DFT results

* MnPt3Sb8 (R-3): PBEsol+DMFT (remark: not the ground state) largest paramagnetic-state d-shell local moment at long times 2.889 μB, maximum instantaneous local moment of a d shell 3.135 μB
* NiRu₂Ba₃O₉ (P3̄m1): PBEsol+DMFT (remark: not the ground state) largest paramagnetic-state d-shell local moment at long times 2.296 μB, maximum instantaneous local moment of a d shell 2.631 μB
* MgCo6AsP3 (P-6m2): PBEsol+DMFT largest paramagnetic-state d-shell local moment at long times 0.188 μB, maximum instantaneous local moment of a d shell 1.380 μB
* NiSeO₄ (Cmcm): PBEsol+DMFT largest paramagnetic-state d-shell local moment at long times 1.870 μB, maximum instantaneous local moment of a d shell 1.908 μB